DFT results

crystal	system	method	remark	E$_{TS}$(covered) − E$_{TS}$(clean), both relative to the gas phase [eV]
*RuOF₄ → *RuF₄ + *O on Ru(0001) predosed with boron to 23.6 atoms nm⁻²	1.02 nm² cell	RPBE//rev-vdW-DF2	the layer has a lower arrangement that the search missed; the surface itself rearranges; the layer rearranges into a higher form than its reference, and a lower one may exist; the search may have missed a lower arrangement of the layer; it binds differently on the clean surface; further bonds break past the saddle	-0.67
the reaction SiH3SiH2* → SiH3* + SiH2* on Ni-terminated δ-Ni2Si(100) (axes b < a < c) precovered with 13.4 Si per nm²	1.05 nm² cell	RPBE//rev-vdW-DF2	the surface itself rearranges; the clean surface was searched harder than the layer; the clean surface's value is doubtful	2.52
the reaction Rh(acac)(CO)2* → Rh(acac)(CO)* + CO* on Rh(211) precovered with 7.9 NH per nm²	1.78 nm² cell, acac: acetylacetonate	r2SCAN+rVV10//rev-vdW-DF2	the same calculation in rev-vdW-DF2 missed its lab check on clean surfaces' barriers; the barrier may be too high, as the path starts above the reactants' lowest state; the layer rearranges into a higher form than its reference, and a lower one may exist; the slab's lower magnetic state isn't used; it binds differently on the clean surface	2.74
dissociation of adsorbed CH$_3$CH$_2$OH into adsorbed CH$_3$CHOH and H on Mo(110) with 2.3 preadsorbed Cp ligands per nm²	slab area 1.75 × 10⁻¹⁴ cm² per cell	rev-vdW-DF2	this method missed its lab check on clean surfaces' barriers; the clean surface's cell may differ in width	0.28
dissociation of adsorbed Cu(hfac)(cod) into adsorbed Cu(cyclo[CCH$_2$CH$_2$CHCHCH$_2$CH$_2$CH])(hfac) and adsorbed H on Al-terminated θ-CuAl$_2$(001) carrying 3.8 preadsorbed CH$_3$ per nm²	1.83 nm² cell, cod: 1,5-cyclooctadiene, hfac: hexafluoroacetylacetonate	optB88-vdW//rev-vdW-DF2	the same calculation in rev-vdW-DF2 missed its lab check on clean surfaces' barriers; the surface itself rearranges; the search may have missed a lower arrangement of the layer; the barrier may be too low, as DFT didn't follow the whole path; the clean surface was searched harder than the layer; the clean surface's value is doubtful; it binds differently on the clean surface	-0.48
reaction TiCl4* → TiCl3* + Cl* on Al-terminated γ-TiAl(110) precovered with 8.8 Cl per nm²	slab area 1.37 × 10⁻¹⁴ cm² per cell	r2SCAN+rVV10//rev-vdW-DF2	the same calculation in rev-vdW-DF2 missed its lab check on clean surfaces' barriers; the layer has a lower arrangement that the search missed; the surface itself rearranges; the energy of spin polarization is rev-vdW-DF2's; the layer rearranges into a higher form than its reference, and a lower one may exist; the search may have missed a lower arrangement of the layer; may include a further rebuilding of the surface; the layer is metastable; only an estimate, as no saddle converged; the slab's lower magnetic state isn't used; it binds differently on the clean surface	3.87
elementary step HBr* → Br* + H* on the Si-terminated Mo$_3$Si(110) surface bearing 7.4 pre-adsorbed Br per nm²	slab area 1.35 × 10⁻¹⁴ cm² per cell	optB88-vdW//rev-vdW-DF2	the same calculation in rev-vdW-DF2 missed its lab check on clean surfaces' barriers; the layer rearranges into a higher form than its reference, and a lower one may exist; it binds differently on the clean surface	1.19
elementary step RhCl(CO)$_2$* → Rh(CO)$_2$* + Cl* on RhAl(110) (Al/Rh termination, CH$_3$CH(CH$_2$)CH$_3$ precoverage 3.0 nm⁻²)	slab area 1.01 × 10⁻¹⁴ cm² per cell	RPBE//rev-vdW-DF2	the clean surface's value is doubtful; the top lies below the separated reactants or products	0.89
reaction Ti(N(CH3)2)2Cl2* → Ti(N(CH3)2)2Cl* + Cl* on Al-terminated Al3Ti(110) precovered with 5.0 C2H5 per nm²	slab area 1.4 × 10⁻¹⁴ cm² per cell	r2SCAN+rVV10//rev-vdW-DF2	the same calculation in rev-vdW-DF2 missed its lab check on clean surfaces' barriers; only an estimate, as no saddle converged; it binds differently on the clean surface	1.97
Si$_3$H$_8$* → SiH$_3$SiHSiH$_3$* + H* on CoSi(100) (Co/Si-terminated) with 0.6 nm⁻² of preadsorbed 1,4-diisopropyl-1,4-diazabutadiene	1.56 nm² cell, iPr-dad: 1,4-diisopropyl-1,4-diazabutadiene	RPBE//rev-vdW-DF2	the clean surface's value is doubtful; the clean surface's cell may differ in width	0.26
dissociation step Ir(CH$_2$CHCH$_2$)(CO)$_3$(ad) → Ir(CH$_2$CHCH$_2$)(CO)$_2$(ad) + CO(ad) on Ir(111) precovered with 5.6 × 10¹⁴ CO/cm²	slab area 1.61 × 10⁻¹⁴ cm² per cell	r2SCAN+rVV10//rev-vdW-DF2	the same calculation in rev-vdW-DF2 missed its lab check on clean surfaces' barriers; the barrier may be far too high, as the path may not begin at the reactant's lowest pose; the clean surface's value is doubtful; it binds differently on the clean surface	1.40
decomposition of SiHCl$_3$* to SiHCl$_2$* + Cl* over silicon-terminated NbSi$_2$(10$\bar{1}$2) with preadsorbed fluorine (11.7 atoms/nm²)	slab area 1.53 × 10⁻¹⁴ cm² per cell	r2SCAN+rVV10//rev-vdW-DF2	the same calculation in rev-vdW-DF2 missed its lab check on clean surfaces' barriers; the layer has a lower arrangement that the search missed; the barrier may be too high, as the path starts above the reactants' lowest state; the surface itself rearranges; counts from the reactant's rearranged layer; the top may be too high, as its layer is in a higher form than the reactant's; may include a further rebuilding of the surface; the clean surface's value is doubtful	1.67
Ir(C$_2$H$_4$)* → Ir* + C$_2$H$_4$* step on an IrAl(110) surface terminated by both Al and Ir and precovered with 5.9 AlCl per nm²	slab area 1.02 × 10⁻¹⁴ cm² per cell	optB88-vdW//rev-vdW-DF2	the same calculation in rev-vdW-DF2 missed its lab check on clean surfaces' barriers; the layer rearranges into a higher form than its reference, and a lower one may exist; only an estimate, as no saddle converged; the clean surface's value is doubtful	-0.83
reaction Si2Cl6* → 2 SiCl3* on Si-terminated IrSi(011) (axes b < a < c) precovered with 19.1 Ir per nm²	slab area 1.57 × 10⁻¹⁴ cm² per cell	optB88-vdW//rev-vdW-DF2	the same calculation in rev-vdW-DF2 missed its lab check on clean surfaces' barriers; DFT didn't follow the whole path; the saddle is mainly another motion than the bond's breaking; it binds differently on the clean surface; the clean surface's value is doubtful	-0.38
the reaction Ta(CH3)3Cl2* → Ta(CH3)2Cl2* + CH3* on Al-terminated Al3Ta(110) precovered with 17.9 Ta per nm²	1.4 nm² cell	optB88-vdW//rev-vdW-DF2	the same calculation in rev-vdW-DF2 missed its lab check on clean surfaces' barriers; it binds differently on the clean surface; DFT didn't follow the whole path; the clean surface's value is doubtful; further bonds break past the saddle	-4.70
reaction Ni(iPr-amd)2* → Ni(iPr-amd)* + iPr-amd* on Ni/Si-terminated NiSi(111) precovered with 3.9 Cl per nm²	1.54 nm² cell, iPr-amd: N,N'-diisopropylacetamidinate	RPBE//rev-vdW-DF2	the saddle has no imaginary mode on a rigid slab; the layer rearranges into a higher form than its reference, and a lower one may exist; the search may have missed a lower arrangement of the layer; the clean surface was searched harder than the layer; it binds differently on the clean surface; the clean surface's value is doubtful	2.21
the reaction SiH2Cl2* → SiH2Cl* + Cl* on Ru/Si-terminated CsCl-type RuSi(110) precovered with 12.3 O per nm²	0.97 nm² cell	rev-vdW-DF2	this method missed its lab check on clean surfaces' barriers; the layer has a lower arrangement that the search missed; the surface itself rearranges; the layer rearranges into a higher form than its reference, and a lower one may exist; the search may have missed a lower arrangement of the layer; may include a further rebuilding of the surface; only an estimate, as no saddle converged; it binds differently on the clean surface	2.41
reaction SiH3Cl* → SiH3* + Cl* on Si-terminated C54-TiSi2(111) precovered with 3.9 (Cp) per nm²	slab area 1.82 × 10⁻¹⁴ cm² per cell	RPBE//rev-vdW-DF2	the layer has a lower arrangement that the search missed; the surface itself rearranges; DFT didn't follow the whole path; the clean surface's value is doubtful; the clean surface's cell may differ in width; it binds differently on the clean surface	1.10
the reaction RuF5* → RuF4* + F* on Al-terminated RuAl(100) precovered with 2.8 CH3CH(CH2)CH3 per nm²	1.07 nm² cell	RPBE//rev-vdW-DF2	-	1.24
F transfer to the surface (MoF$_6$* → MoF$_5$* + F*) on the Si-terminated (112) slab of tetragonal MoSi$_2$ with a preadsorbed Mo layer of 19.4 atoms nm⁻²	slab area 1.24 × 10⁻¹⁴ cm² per cell	rev-vdW-DF2	this method missed its lab check on clean surfaces' barriers; it binds differently on the clean surface; the clean surface's value is doubtful; further bonds break past the saddle	-3.28
SiH$_3$Cl* → SiH$_2$Cl* + H* over Si-terminated CoSi$_2$(111) in the presence of 1.3 iPr-amd per nm²	1.49 nm² cell, iPr-amd: N,N'-diisopropylacetamidinate	optB88-vdW//rev-vdW-DF2	the same calculation in rev-vdW-DF2 missed its lab check on clean surfaces' barriers; the clean surface's cell may differ in width; DFT didn't follow the whole path; the clean surface's value is doubtful; it binds differently on the clean surface	0.23
the reaction SiH3CH3* → CH3* + SiH3* on Si-terminated tetragonal WSi2(112) precovered with 12.9 O per nm²	1.24 nm² cell	RPBE//rev-vdW-DF2	the surface itself rearranges; the layer rearranges into a higher form than its reference, and a lower one may exist; may include a further rebuilding of the surface; it binds differently on the clean surface	2.25
reaction Sc(acac)3* → Sc(acac)2* + acac* on Al/Sc-terminated Al3Sc(111) precovered with 15.3 Al per nm²	2.03 nm² cell, acac: acetylacetonate	optB88-vdW//rev-vdW-DF2	the same calculation in rev-vdW-DF2 missed its lab check on clean surfaces' barriers; the barrier may be far too high, as the path may not begin at the reactant's lowest pose; the surface itself rearranges; DFT didn't follow the whole path; it binds differently on the clean surface	0.80